Crystal  Space group  Functional  Energy relative to competing phases [meV/atom]
MgNi4Al6SiO16  I-42d  r²SCAN  11